Relaxed structures from a DFT study of these cases:
- a regular C-C bond with added H and OH near the interface of SiO2 on the polar faces of 4H-SiC (model 4)
- a regular C-C bond near the interface of SiO2 on the polar faces of 4H-SiC (model 4)

They can include metastable forms and reference structures, such as a clean host or a free molecule. Learned potentials proposed many of the starting structures, and made any amorphous part.

A periodic cell (C92H10O63Si118), relaxed in r2SCAN:
283
Lattice="11.0972 0 0 -0.4268 11.089 0 -0.2095 -0.4619 25.8273" pbc="T T T"
C 8.889 4.115 0.643
C 10.217 9.209 0.557
C 1.649 0.388 0.71
C 9.742 1.117 0.718
C 6.715 1.912 0.685
C 0.766 3.323 0.711
C 7.179 9.959 0.686
C 4.184 10.661 0.741
C 3.772 2.569 0.829
C 5.924 4.71 0.809
C 2.95 5.528 0.778
C -0.039 6.273 0.762
C 8.051 7.027 0.789
C 5.074 7.731 0.824
C 2.186 8.556 0.765
Si 6.318 0.147 1.256
Si 0.356 1.602 1.345
Si 8.454 2.366 1.296
Si 10.598 4.563 1.342
Si 1.685 6.783 1.306
Si 9.775 7.514 1.309
Si 0.809 9.742 1.313
Si 8.924 10.453 1.259
Si 3.353 0.837 1.377
Si 2.483 3.812 1.356
Si 7.631 5.299 1.371
Si 4.648 6.002 1.362
Si 6.774 8.233 1.381
Si 5.449 3.051 1.515
Si 3.846 8.967 1.514
C 6.354 0.124 3.195
C 0.372 1.594 3.235
C 8.476 2.344 3.21
C 10.611 4.552 3.236
C 1.67 6.786 3.222
C 9.773 7.519 3.217
C 0.803 9.722 3.217
C 8.918 10.457 3.182
C 3.361 0.843 3.267
C 5.482 3.056 3.349
C 2.497 3.809 3.257
C 7.631 5.289 3.261
C 4.661 6.014 3.265
C 6.781 8.251 3.264
C 3.815 8.984 3.348
Si 9.758 1.1 3.838
Si -0.045 6.286 3.848
Si 10.191 9.235 3.849
Si 7.207 9.98 3.844
Si 1.65 0.359 3.87
Si 6.785 1.828 3.884
Si 3.766 2.57 3.913
Si 0.791 3.32 3.872
Si 8.911 4.057 3.87
Si 5.93 4.795 3.91
Si 2.939 5.538 3.868
Si 8.069 7.02 3.869
Si 5.09 7.74 3.915
Si 2.083 8.495 3.886
Si 4.235 10.723 3.897
C 9.762 1.099 5.737
C -0.048 6.278 5.742
C 10.192 9.24 5.741
C 7.204 9.979 5.742
C 1.657 0.363 5.761
C 6.785 1.832 5.773
C 3.783 2.574 5.788
C 0.797 3.315 5.76
C 8.915 4.052 5.757
C 5.931 4.798 5.784
C 2.937 5.537 5.757
C 8.065 7.017 5.754
C 5.077 7.754 5.787
C 2.081 8.498 5.77
C 4.228 10.722 5.78
Si 8.066 0.602 6.392
Si 5.074 1.349 6.42
Si 2.078 2.091 6.409
Si 10.191 2.82 6.396
Si 7.214 3.561 6.4
Si 4.216 4.302 6.399
Si 1.228 5.041 6.383
Si 9.342 5.78 6.38
Si 6.356 6.527 6.399
Si 3.363 7.257 6.401
Si 0.372 8.004 6.386
Si 8.483 8.748 6.376
Si 5.502 9.487 6.41
Si 2.515 10.225 6.401
Si -0.479 10.964 6.382
C -0.045 -0.118 8.276
C 8.068 0.599 8.28
C 5.077 1.346 8.32
C 2.088 2.1 8.304
C 10.195 2.817 8.301
C 7.217 3.562 8.291
C 4.223 4.296 8.284
C 1.229 5.037 8.272
C 9.337 5.78 8.272
C 6.346 6.536 8.275
C 3.361 7.25 8.293
C 0.371 8.005 8.278
C 8.479 8.751 8.268
C 5.495 9.49 8.316
C 2.516 10.224 8.297
Si 1.666 0.378 8.914
Si 9.763 1.089 8.929
Si 6.801 1.829 8.912
Si 3.799 2.581 8.942
Si 0.802 3.326 8.935
Si 8.924 4.058 8.923
Si 5.932 4.809 8.883
Si 2.936 5.51 8.908
Si -0.05 6.268 8.887
Si 8.051 7.022 8.88
Si 5.063 7.761 8.925
Si 2.087 8.49 8.903
Si 10.185 9.251 8.886
Si 7.21 9.978 8.932
Si 4.21 10.715 8.965
C 5.94 4.826 10.744
C 8.047 7.031 10.744
C 1.671 0.392 10.789
C 9.754 1.078 10.829
C 6.821 1.821 10.785
C 3.836 2.584 10.85
C 0.798 3.325 10.838
C 8.928 4.066 10.824
C 2.936 5.483 10.79
C -0.045 6.268 10.759
C 5.053 7.761 10.821
C 2.086 8.483 10.781
C 10.187 9.256 10.758
C 7.202 9.98 10.835
C 4.198 10.716 10.891
Si 9.768 7.518 11.32
Si 0.357 1.589 11.428
Si 5.598 3.099 11.363
Si 7.636 5.314 11.396
Si 4.628 6.017 11.399
Si 1.671 6.736 11.375
Si 6.773 8.252 11.428
Si 0.808 9.741 11.355
Si 6.351 0.127 11.486
Si 3.353 0.895 11.521
Si 8.508 2.338 11.469
Si 2.518 3.751 11.505
Si 10.625 4.583 11.488
Si 3.758 8.974 11.502
Si 8.91 10.436 11.504
C 9.761 7.516 13.133
C 5.785 3.155 13.196
C 1.702 6.669 13.221
C 0.812 9.737 13.185
C 0.308 1.572 13.283
H 4.766 2.861 13.284
C 7.629 5.348 13.277
C 4.598 5.999 13.273
C 6.767 8.242 13.321
C 6.33 0.147 13.394
C 8.536 2.354 13.387
C 3.257 0.953 13.499
C 2.47 3.616 13.469
C 10.604 4.628 13.468
C 3.727 8.969 13.478
C 8.897 10.389 13.515
Si 8.127 7.049 13.818
Si 1.532 0.312 13.912
Si 5.931 4.853 13.865
Si 2.92 5.419 13.919
Si -0.008 6.472 13.934
Si 5.077 7.695 13.937
Si 1.89 8.403 13.945
Si 10.331 9.085 13.943
Si 9.743 1.067 13.994
Si 6.855 1.869 13.984
Si 0.687 3.273 13.999
Si 8.864 4.133 14
Si 4.16 10.752 14.031
Si 7.118 9.935 14.057
C 3.253 2.371 14.262
H 4.242 2.7 14.487
C 0.359 7.998 15.164
O 8.445 7.002 15.436
O 1.148 0.249 15.516
O 5.693 4.898 15.5
O 9.845 1.119 15.648
O 6.932 1.946 15.623
O 2.797 2.135 15.587
O 0.462 3.016 15.622
O 8.601 4.364 15.626
O 2.841 5.441 15.554
O 5.36 7.489 15.554
O 6.77 9.846 15.69
O 4.251 10.636 15.663
H 3.025 2.903 16.128
Si 0.259 1.473 16.174
H 0.354 8.056 16.245
Si 8.475 5.754 16.478
Si 5.631 6.192 16.506
Si 5.473 10.197 16.636
Si 6.748 1.853 17.223
Si 2.918 5.528 17.158
O 7.065 6.017 17.294
O 9.807 5.742 17.384
O 4.346 6.252 17.506
O 6.29 0.357 17.575
O 5.533 2.863 17.569
O 1.467 6.128 17.572
O 0.47 1.438 17.755
O 4.9 9.178 17.783
O 3.207 4.094 17.873
O 8.028 2.051 18.216
Si -0.021 6.217 18.244
O -0.366 7.766 18.589
Si 4.486 3.426 18.653
Si 0.214 0.874 19.238
O 10.473 10.381 19.177
Si 4.582 9.609 19.326
O 3.934 -0.274 19.454
O 3.761 2.28 19.478
O 0.046 5.24 19.556
Si -0.028 8.953 19.636
O 5.392 4.32 19.675
Si 8.495 1.983 19.786
O 1.576 9.008 19.764
O 10.112 1.787 19.852
O 5.951 9.992 20.033
O 1.588 0.948 20.094
Si 3.205 0.965 20.183
O 2.249 6.465 20.243
O 4.021 8.357 20.196
O 7.917 3.39 20.396
Si 2.521 8.021 20.631
O 7.939 0.77 20.724
Si 1.081 5.451 20.766
Si 6.434 3.893 20.86
O 8.261 9.286 20.95
O 10.579 8.479 21.108
Si 7.068 10.352 21.097
O 1.811 4.15 21.404
O 5.797 2.595 21.579
O 8.566 6.751 21.724
O 3.641 1.079 21.752
Si 9.151 8.258 21.809
O 6.53 5.141 21.881
O 0.392 6.17 22.044
O 2.139 8.212 22.211
Si 4.571 2.156 22.514
O 6.562 10.084 22.618
Si 7.484 6.106 22.752
O 3.792 3.509 22.949
Si 2.448 4.368 22.901
Si 1.388 7.02 23.036
O 2.616 5.95 23.301
O 6.633 7.379 23.377
O 9.184 8.555 23.416
Si 6.25 8.949 23.738
O 5.208 1.538 23.879
O 8.236 5.173 23.888
O 4.642 9.035 23.948
O 7.656 2.547 24.045
O 2.971 -0.345 24.142
O 0.992 1.428 24.109
O 10.125 3.256 24.091
O 1.479 3.922 24.088
O -0.017 10.055 24.075
O 0.332 7.462 24.182
Si 10.376 8.677 24.521
Si 8.655 3.729 24.577
Si 1.474 0.001 24.681
Si 0.475 2.843 24.693
Si 6.273 2.272 24.858
Si 3.468 9.625 24.876
O 7.043 9.462 25.058
O 5.743 3.833 25.216
O 2.456 8.327 25.201
H 9.541 0.665 25.445
H 2.777 5.076 25.515
H -0.251 5.793 25.494
H 7.804 6.566 25.525
H 3.627 2.119 25.562
H 4.805 7.275 25.559

A periodic cell (C92H10O63Si118), relaxed in r2SCAN:
283
Lattice="11.0972 0 0 -0.4268 11.089 0 -0.2095 -0.4619 25.8273" pbc="T T T"
C 8.884 4.118 0.641
C 10.213 9.212 0.553
C 1.645 0.39 0.708
C 9.738 1.12 0.716
C 6.712 1.914 0.686
C 0.761 3.327 0.708
C 7.175 9.961 0.681
C 4.179 10.663 0.738
C 3.768 2.572 0.827
C 5.921 4.713 0.808
C 2.946 5.531 0.776
C -0.043 6.276 0.759
C 8.046 7.029 0.786
C 5.07 7.734 0.822
C 2.182 8.558 0.762
Si 6.314 0.149 1.256
Si 0.351 1.605 1.343
Si 8.451 2.369 1.297
Si 10.594 4.566 1.34
Si 1.68 6.785 1.304
Si 9.77 7.517 1.307
Si 0.805 9.744 1.31
Si 8.919 10.456 1.256
Si 3.348 0.839 1.375
Si 2.479 3.814 1.355
Si 7.627 5.302 1.371
Si 4.644 6.004 1.362
Si 6.77 8.235 1.379
Si 5.445 3.054 1.515
Si 3.842 8.969 1.512
C 6.35 0.126 3.193
C 0.366 1.597 3.232
C 8.471 2.347 3.209
C 10.604 4.555 3.234
C 1.664 6.788 3.219
C 9.767 7.521 3.214
C 0.797 9.724 3.214
C 8.913 10.459 3.179
C 3.356 0.845 3.264
C 5.478 3.058 3.348
C 2.491 3.811 3.255
C 7.626 5.292 3.26
C 4.657 6.016 3.263
C 6.777 8.254 3.262
C 3.811 8.985 3.346
Si 9.752 1.102 3.837
Si -0.051 6.288 3.847
Si 10.185 9.237 3.847
Si 7.202 9.983 3.844
Si 1.645 0.361 3.867
Si 6.78 1.831 3.885
Si 3.76 2.572 3.912
Si 0.785 3.322 3.87
Si 8.905 4.06 3.871
Si 5.926 4.797 3.911
Si 2.934 5.54 3.867
Si 8.064 7.022 3.87
Si 5.086 7.742 3.914
Si 2.078 8.496 3.884
Si 4.23 10.725 3.895
C 9.754 1.101 5.735
C -0.055 6.28 5.74
C 10.185 9.241 5.739
C 7.2 9.982 5.741
C 1.649 0.364 5.756
C 6.78 1.835 5.772
C 3.777 2.576 5.785
C 0.789 3.317 5.756
C 8.907 4.054 5.758
C 5.926 4.799 5.784
C 2.932 5.539 5.754
C 8.058 7.018 5.756
C 5.074 7.754 5.786
C 2.074 8.499 5.766
C 4.223 10.723 5.777
Si 8.058 0.606 6.396
Si 5.07 1.351 6.419
Si 2.071 2.093 6.403
Si 10.182 2.822 6.394
Si 7.207 3.562 6.407
Si 4.212 4.304 6.398
Si 1.221 5.044 6.379
Si 9.335 5.781 6.383
Si 6.35 6.525 6.405
Si 3.359 7.261 6.396
Si 0.365 8.006 6.384
Si 8.477 8.749 6.378
Si 5.499 9.487 6.407
Si 2.51 10.226 6.395
Si 10.609 10.965 6.378
C -0.057 -0.117 8.271
C 8.057 0.605 8.287
C 5.072 1.347 8.315
C 2.079 2.102 8.294
C 10.182 2.819 8.298
C 7.208 3.563 8.3
C 4.218 4.299 8.281
C 1.222 5.04 8.267
C 9.33 5.78 8.276
C 6.34 6.53 8.283
C 3.358 7.256 8.286
C 0.364 8.006 8.279
C 8.473 8.75 8.269
C 5.494 9.489 8.311
C 2.51 10.226 8.288
Si 1.654 0.377 8.896
Si 9.752 1.092 8.931
Si 6.787 1.835 8.933
Si 3.796 2.583 8.934
Si 0.788 3.327 8.919
Si 8.913 4.059 8.933
Si 5.922 4.802 8.906
Si 2.933 5.518 8.895
Si -0.057 6.268 8.888
Si 8.044 7.02 8.887
Si 5.061 7.762 8.924
Si 2.082 8.494 8.898
Si 10.177 9.251 8.886
Si 7.207 9.981 8.934
Si 4.21 10.714 8.951
C 1.657 0.386 10.767
C 9.746 1.085 10.834
C 6.8 1.829 10.807
C 3.817 2.582 10.828
C 0.782 3.329 10.819
C 8.916 4.067 10.839
C 5.923 4.813 10.77
C 2.932 5.498 10.771
C -0.051 6.267 10.765
C 8.042 7.026 10.753
C 5.053 7.765 10.82
C 2.081 8.487 10.777
C 10.181 9.256 10.762
C 7.203 9.982 10.837
C 4.201 10.711 10.869
Si 9.761 7.517 11.325
Si 0.802 9.742 11.349
Si 0.354 1.591 11.409
Si 2.509 3.768 11.432
Si 7.617 5.309 11.421
Si 4.631 6.019 11.399
Si 1.667 6.741 11.367
Si 6.775 8.256 11.431
Si 6.352 0.134 11.483
Si 3.349 0.883 11.457
Si 8.489 2.342 11.49
Si 5.569 3.09 11.471
Si 10.615 4.58 11.49
Si 3.759 8.977 11.491
Si 8.908 10.443 11.507
C 9.774 7.52 13.141
C 5.832 3.168 13.245
C 1.709 6.675 13.215
C 0.814 9.743 13.187
C 0.334 1.572 13.274
C 7.642 5.377 13.3
C 4.614 6.014 13.273
C 6.781 8.257 13.324
C 6.349 0.155 13.386
C 3.25 0.95 13.402
C 8.568 2.347 13.409
C 2.464 3.636 13.36
C 10.614 4.62 13.51
C 3.735 8.987 13.469
C 8.914 10.402 13.543
H 4.368 2.734 13.671
Si 8.137 7.064 13.829
Si 1.575 0.32 13.871
C 3.328 2.436 13.864
Si 0.735 3.272 13.947
Si 5.936 4.823 13.865
Si 2.943 5.433 13.882
Si 0.004 6.478 13.943
Si 5.089 7.708 13.928
Si 1.904 8.412 13.938
Si 10.339 9.087 13.945
Si 9.78 1.085 13.991
Si 6.85 1.903 13.978
Si 8.854 4.136 14.008
Si 4.183 10.78 13.99
Si 7.122 9.951 14.058
C 0.378 8.009 15.167
O 3.387 2.46 15.424
O 1.39 0.348 15.526
O 5.667 4.901 15.512
O 2.826 5.385 15.526
O 8.459 7.02 15.451
O 5.363 7.506 15.549
O 9.991 1.2 15.645
O 6.97 1.929 15.634
O 0.884 2.952 15.621
O 8.604 4.368 15.642
O 4.242 10.688 15.633
H 4.148 3.004 15.723
O 6.757 9.864 15.692
H 2.521 2.834 15.773
Si 0.395 1.461 16.189
H 0.38 8.063 16.248
Si 8.468 5.765 16.483
Si 5.622 6.207 16.497
Si 5.449 10.22 16.617
Si 2.906 5.526 17.133
Si 6.735 1.854 17.218
O 7.053 6.031 17.292
O 9.795 5.742 17.399
O 5.479 2.849 17.522
O 1.454 6.124 17.541
O 4.321 6.269 17.48
O 6.265 0.364 17.58
O 0.55 1.437 17.771
O 4.863 9.2 17.76
O 3.198 4.107 17.879
O 7.992 2.072 18.233
Si -0.023 6.219 18.24
Si 4.474 3.429 18.65
O -0.36 7.769 18.587
Si 0.227 0.873 19.249
O 10.481 10.385 19.166
Si 4.577 9.622 19.311
O 3.931 -0.26 19.459
O 3.746 2.29 19.484
O 0.06 5.24 19.549
O 5.42 4.303 19.648
Si -0.025 8.955 19.634
O 10.111 1.79 19.82
Si 8.491 1.985 19.79
O 1.578 9.015 19.761
O 5.957 9.997 20.006
O 1.584 0.947 20.129
Si 3.204 0.972 20.198
O 2.257 6.474 20.23
O 4.025 8.37 20.187
O 7.933 3.391 20.419
Si 2.527 8.028 20.626
O 7.946 0.767 20.725
Si 1.093 5.458 20.759
Si 6.443 3.894 20.859
O 8.258 9.283 20.94
O 10.578 8.489 21.105
Si 7.064 10.348 21.086
O 1.824 4.158 21.4
O 5.794 2.603 21.578
O 8.569 6.753 21.723
O 3.645 1.086 21.762
Si 9.149 8.262 21.806
O 6.526 5.151 21.868
O 0.4 6.178 22.032
O 2.144 8.216 22.204
Si 4.574 2.165 22.522
O 6.55 10.078 22.603
Si 7.482 6.109 22.748
Si 2.449 4.376 22.903
O 3.793 3.516 22.957
Si 1.39 7.028 23.033
O 2.617 5.957 23.301
O 6.63 7.381 23.372
O 9.18 8.563 23.411
Si 6.244 8.95 23.734
O 5.21 1.54 23.881
O 8.231 5.172 23.881
O 4.636 9.036 23.944
O 7.654 2.548 24.043
O 2.967 -0.344 24.14
O 0.995 1.434 24.105
O 10.121 3.257 24.088
O 1.47 3.93 24.081
O -0.022 10.062 24.071
O 0.327 7.469 24.172
Si 10.372 8.683 24.518
Si 8.652 3.731 24.576
Si 1.471 0.006 24.68
Si 0.472 2.847 24.691
Si 6.275 2.275 24.862
Si 3.464 9.627 24.875
O 7.037 9.467 25.052
O 5.743 3.836 25.215
O 2.451 8.329 25.197
H 9.535 0.669 25.443
H 2.774 5.078 25.514
H -0.255 5.796 25.491
H 7.798 6.567 25.523
H 3.623 2.122 25.561
H 4.8 7.277 25.557

A periodic cell (C92H10O63Si118, charge +1, net moment 1 μB), relaxed in r2SCAN:
283
Lattice="11.0972 0 0 -0.4268 11.089 0 -0.2095 -0.4619 25.8273" pbc="T T T"
C 8.883 4.118 0.64
C 10.211 9.212 0.556
C 1.643 0.391 0.709
C 9.737 1.12 0.718
C 6.711 1.913 0.686
C 0.76 3.326 0.709
C 7.176 9.959 0.691
C 4.179 10.664 0.74
C 3.768 2.572 0.828
C 5.92 4.712 0.806
C 2.946 5.532 0.777
C -0.044 6.276 0.762
C 8.046 7.029 0.787
C 5.071 7.735 0.825
C 2.182 8.559 0.763
Si 6.314 0.149 1.254
Si 0.351 1.605 1.342
Si 8.45 2.369 1.293
Si 10.593 4.566 1.338
Si 1.68 6.786 1.302
Si 9.769 7.518 1.306
Si 0.803 9.745 1.308
Si 8.92 10.457 1.258
Si 3.348 0.84 1.373
Si 2.478 3.815 1.352
Si 7.627 5.301 1.367
Si 4.644 6.004 1.358
Si 6.771 8.235 1.382
Si 5.444 3.054 1.513
Si 3.842 8.97 1.511
C 6.351 0.128 3.196
C 0.366 1.598 3.234
C 8.472 2.348 3.211
C 10.605 4.556 3.235
C 1.666 6.79 3.22
C 9.767 7.524 3.216
C 0.798 9.726 3.215
C 8.915 10.461 3.184
C 3.357 0.846 3.266
C 5.479 3.059 3.349
C 2.493 3.812 3.255
C 7.626 5.293 3.26
C 4.658 6.017 3.264
C 6.778 8.255 3.266
C 3.812 8.987 3.347
Si 9.753 1.103 3.836
Si -0.05 6.29 3.841
Si 10.187 9.239 3.845
Si 7.204 9.985 3.842
Si 1.645 0.363 3.864
Si 6.781 1.832 3.882
Si 3.761 2.573 3.909
Si 0.787 3.323 3.867
Si 8.906 4.061 3.867
Si 5.927 4.798 3.906
Si 2.935 5.541 3.861
Si 8.065 7.023 3.866
Si 5.088 7.743 3.909
Si 2.079 8.499 3.878
Si 4.232 10.728 3.892
C 9.758 1.103 5.741
C -0.054 6.284 5.739
C 10.188 9.245 5.743
C 7.203 9.985 5.746
C 1.652 0.369 5.76
C 6.782 1.837 5.778
C 3.779 2.578 5.789
C 0.792 3.319 5.759
C 8.909 4.056 5.758
C 5.928 4.799 5.786
C 2.935 5.542 5.755
C 8.06 7.021 5.757
C 5.078 7.758 5.785
C 2.076 8.505 5.765
C 4.227 10.728 5.781
Si 8.062 0.609 6.395
Si 5.072 1.355 6.418
Si 2.074 2.096 6.402
Si 10.185 2.824 6.388
Si 7.21 3.564 6.402
Si 4.213 4.306 6.394
Si 1.223 5.048 6.37
Si 9.338 5.784 6.376
Si 6.353 6.526 6.398
Si 3.362 7.268 6.384
Si 0.367 8.009 6.377
Si 8.481 8.752 6.374
Si 5.503 9.491 6.402
Si 2.513 10.232 6.391
Si 10.615 10.969 6.38
C -0.045 -0.112 8.284
C 8.064 0.608 8.296
C 5.075 1.353 8.328
C 2.083 2.107 8.305
C 10.185 2.823 8.297
C 7.211 3.564 8.304
C 4.218 4.301 8.287
C 1.224 5.048 8.261
C 9.332 5.783 8.273
C 6.342 6.529 8.283
C 3.362 7.269 8.274
C 0.367 8.011 8.276
C 8.478 8.752 8.272
C 5.501 9.494 8.313
C 2.517 10.235 8.291
Si 1.669 0.384 8.906
Si 9.763 1.097 8.929
Si 6.793 1.838 8.93
Si 3.793 2.587 8.936
Si 0.788 3.337 8.911
Si 8.918 4.063 8.923
Si 5.924 4.802 8.896
Si 2.934 5.537 8.873
Si -0.056 6.273 8.877
Si 8.047 7.021 8.879
Si 5.065 7.764 8.909
Si 2.084 8.503 8.882
Si 10.184 9.253 8.883
Si 7.214 9.981 8.929
Si 4.217 10.716 8.947
C 2.934 5.533 10.74
C 1.683 0.395 10.801
C 9.764 1.091 10.841
C 6.803 1.831 10.825
C 0.78 3.342 10.809
C 8.919 4.07 10.835
C 5.922 4.805 10.776
C -0.054 6.274 10.757
C 8.041 7.023 10.75
C 5.061 7.763 10.809
C 2.083 8.503 10.763
C 10.187 9.258 10.763
C 7.216 9.982 10.841
C 3.801 2.592 10.873
C 4.216 10.709 10.882
Si 1.659 6.766 11.344
Si 9.76 7.518 11.321
Si 0.376 1.608 11.419
Si 5.542 3.083 11.428
Si 2.485 3.836 11.413
Si 7.62 5.307 11.406
Si 4.626 6.026 11.385
Si 6.78 8.253 11.423
Si 0.805 9.746 11.351
Si 6.368 0.117 11.484
Si 3.38 0.873 11.486
Si 8.508 2.344 11.475
Si 10.616 4.589 11.488
Si 3.762 8.96 11.468
Si 8.923 10.447 11.504
C 9.746 7.511 13.139
C 1.665 6.756 13.187
C 0.793 9.744 13.188
C 0.377 1.599 13.283
C 5.81 3.141 13.273
C 2.389 3.908 13.286
C 7.605 5.329 13.294
C 4.599 6.009 13.265
C 6.782 8.243 13.321
C 6.362 0.113 13.407
C 8.558 2.353 13.399
C 3.732 8.896 13.437
C 3.301 0.756 13.513
C 10.607 4.624 13.507
C 8.932 10.411 13.545
H 3.202 3.28 13.636
Si 8.118 7.035 13.828
Si 1.527 0.283 13.929
Si 5.892 4.849 13.911
Si 2.886 5.572 13.883
Si -0.015 6.484 13.939
Si 5.104 7.672 13.928
Si 1.868 8.427 13.946
Si 10.322 9.076 13.95
Si 9.803 1.1 14.006
Si 6.894 1.836 14.015
Si 0.773 3.312 13.986
Si 8.86 4.135 14.022
Si 4.275 10.552 14.022
H 4.641 2.387 14.07
Si 7.173 9.918 14.075
C 3.803 1.722 14.405
C 0.356 8.008 15.174
O 8.438 6.99 15.443
O 5.651 4.901 15.537
O 2.822 5.498 15.515
O 1.298 0.313 15.554
O 9.976 1.247 15.649
O 6.957 1.906 15.649
O 0.849 2.989 15.616
O 8.582 4.355 15.647
O 5.372 7.498 15.551
O 4.312 10.456 15.648
O 3.495 1.83 15.654
O 6.851 9.818 15.713
Si 0.392 1.523 16.205
H 4.127 2.407 16.151
H 0.339 8.059 16.255
Si 8.458 5.752 16.499
Si 5.606 6.21 16.531
Si 5.537 10.102 16.662
Si 2.892 5.52 17.129
Si 6.722 1.811 17.245
O 7.044 6.026 17.305
O 9.787 5.737 17.399
O 5.405 2.754 17.485
O 1.438 6.101 17.549
O 4.304 6.275 17.497
O 6.291 0.305 17.562
O 0.545 1.471 17.783
O 4.965 9.119 17.83
O 3.207 4.099 17.852
O 7.949 2.072 18.268
Si -0.033 6.216 18.252
Si 4.455 3.41 18.644
O -0.358 7.775 18.567
O 10.477 10.388 19.148
Si 0.228 0.875 19.25
O 3.931 -0.266 19.403
Si 4.587 9.611 19.35
O 3.722 2.293 19.496
O 5.46 4.266 19.594
O 0.032 5.25 19.566
Si -0.03 8.957 19.625
O 10.111 1.793 19.818
Si 8.496 1.989 19.822
O 1.572 9.02 19.768
O 1.585 0.925 20.13
O 5.928 10.053 20.069
Si 3.205 0.948 20.187
O 2.234 6.479 20.237
O 4.015 8.375 20.227
O 7.949 3.4 20.439
Si 2.509 8.03 20.645
O 7.968 0.775 20.762
Si 1.071 5.462 20.773
Si 6.447 3.89 20.852
O 8.24 9.275 20.943
O 10.563 8.48 21.087
Si 7.07 10.361 21.125
O 1.804 4.158 21.399
O 5.789 2.599 21.559
O 3.671 1.045 21.744
O 8.556 6.745 21.714
Si 9.14 8.252 21.801
O 6.505 5.155 21.851
O 0.384 6.178 22.05
O 2.125 8.217 22.221
Si 4.575 2.147 22.508
O 6.573 10.091 22.642
Si 7.467 6.104 22.739
O 3.78 3.492 22.931
Si 2.444 4.365 22.898
Si 1.385 7.02 23.048
O 2.616 5.948 23.297
O 6.623 7.379 23.368
O 9.184 8.55 23.407
Si 6.246 8.945 23.747
O 5.213 1.536 23.872
O 8.213 5.166 23.873
O 4.638 9.039 23.947
O 7.654 2.543 24.044
O 2.966 -0.341 24.142
O 0.983 1.429 24.105
O 10.121 3.265 24.087
O 1.477 3.922 24.086
O -0.022 10.055 24.072
O 0.327 7.461 24.192
Si 10.37 8.677 24.518
Si 8.648 3.731 24.571
Si 1.467 0.003 24.678
Si 0.469 2.846 24.69
Si 6.272 2.272 24.857
Si 3.463 9.629 24.874
O 7.044 9.446 25.067
O 5.738 3.831 25.215
O 2.453 8.329 25.2
H 9.535 0.667 25.445
H 2.773 5.079 25.513
H -0.257 5.796 25.494
H 7.797 6.57 25.524
H 3.623 2.122 25.561
H 4.803 7.279 25.559
